Computed values

When rhombohedral KLiSn2Br6 [R3] is calculated with r²SCAN+D3(BJ)-ATM, the conduction-band effective mass is 0.68 mₑ.
When cubic MgHfF6 [Fm-3m] is calculated with LDA, the conduction-band effective mass is 0.61 mₑ.
When trigonal MgZn3S3Te [P3m1] is calculated with BEEF-vdW, the conduction-band effective mass is 0.16 mₑ.
When NaMgCuF6 [P312] is calculated with HISS (remark: doubtful), the conduction-band effective mass is 5.82 mₑ.